First-principles data

formula, symmetry, case, functional, remark, result
Al1 B1 N2, No. 156, -, DFT (PBEsol), -, lattice parameter a 2.851 Å; lattice parameter c 4.669 Å; crystal density 3.326 g/cm^3; mean NN distance 1.641 Å; average nearest-neighbor distance around B (CN = 4) 1.676 Å
Al1 Be1 Ga1 O4, No. 11, -, MACE-MPA-0 (machine-learned potential), -, "polycrystalline shear modulus in the Voigt-Reuss-Hill approximation 59.16 GPa; E_VRH 156.4 GPa; frequency of the highest optical mode at Γ in the computed cell 834.5 1/cm; enthalpy of mixing ΔH_mix from the P21/m end members BeGa2O4 and BeAl2O4 7.745 meV per atom; Poisson's ratio (Hill) 0.322; speed of sound (longitudinal, polycrystalline) 7.890 km s⁻¹"
Hf2Ni2Al, P4/mbm, -, DFT-LDA, -, DOS near EF (about ±0.2 eV) 0.668 states/eV per atom
As3 Nb4 P1, No. 5, "carbon incorporated on the arsenic sublattice (site 2 of 2), site fraction 1/12", r2SCAN+SOC, doubtful: it includes the strain energy of another functional's geometry, ΔE_sub 2.12 eV
Ir1 Nb1 Ta2(110) surface, No. 225, 4.5 Å thin film, DFT-LDA, doubtful: it includes the strain energy of another functional's geometry, specific surface energy 2.82 J m-2
Ge1 Se1 Sn1 Te1(11-20) surface, No. 160, 8.3 Å thin film, PET-MAD-S 1.6 (machine-learned potential), -, specific surface energy 0.28 J m-2
BiSbSeTe2, R3m, -, RPBE+D3, -, CBM effective mass 0.16 m₀
Al2 Ga1 In1 P4, No. 115, -, GW (G0W0@PBEsol), -, calculated largest Eg near the Fermi energy 2.196 eV; calculated E_LUMO − E_HOMO 2.196 eV